rhombohedral LaRhF6 in R-3, rhombohedral | r2SCAN0 | calculated smallest valence-to-conduction band gap at the same k-point: 5.737 eV
orthorhombic perovskite KNbO3, -0.8% biaxial strain in the (010) plane | r2SCAN+D3(BJ)-ATM | calculated smallest valence-to-conduction band gap at the same k-point: 3.379 eV